1. interstitial O in non-crystalline In-Zn oxide of metal ratio In:Zn = 2:1, charge 0, as a peroxide ion, with O bonded to In at 2.16 Å, In at 2.36 Å, In at 2.43 Å, In at 2.57 Å, and O bonded to In at 2.20 Å, In at 2.31 Å: r²SCAN (remark: a learned potential made the glass) interatomic distance in the O–O bond 1.521 Å, largest harmonic vibrational wavenumber with only the defect atoms free to move 823 1/cm, ⟨q_Bader⟩ of those O atoms -0.74 e